Calculations on hexagonal C40 TiSi2 (+2% (10-10) biaxial strain, out-of-plane dimension fixed) with DFT (r2SCAN) yield an average nearest-neighbor distance ⟨d_NN⟩ of 2.607 Å, a shortest bond length from Si to its first coordination sphere of 2.595 Å and a d_max from Si to its first coordination shell of 2.812 Å.

Calculations on Hf3Pd5 in P4/mmm with BEEF-vdW yield an average volume per atom of 17.7 Å³/atom.

With DFT (PBEsol), we obtain for cubic NaCaP in #216 (remark: doubtful) a directionally averaged hole effective mass (harmonic mean) of 3.347 m_e.

Calculations on Zr3NiO in Cmcm (-3% biaxial strain in the (001) plane) with DFT (PBEsol) yield a N(E) within ~0.2 eV of E_F of 0.622 states/eV per atom, a strain energy E_s of 29.93 meV/atom and an avg. in-plane stress (+ = tension) of -10.47 GPa.

Calculations on rhombohedral InCoF6 in #148 with PBEsol+SOC yield a largest local spin magnetic moment μ_spin of 3.099 μB and a maximum absolute local orbital moment of 0.269 μB.

With MS0, we obtain for hexagonal Na2AgAuSe2 in #187 (in the unit cell of Na2AgAuTe2) a N(E) within ~0.2 eV of E_F of 0.072 states/eV per atom.

Calculations on monoclinic SiO2 in #14 (biaxially strained by -1.5% in the (100) plane) with TASK yield a CBM effective mass of 0.58 m_e. When SiO2 (amorphous) is measured, the electron mass is 0.5 m_e (film, tunnelling effective mass, thermally grown thin oxide, Fowler-Nordheim tunnelling).

Calculations on Ba4SnF10 in I4/m with hybrid DFT (HSE06) yield a calculated E_g of 6.05 eV.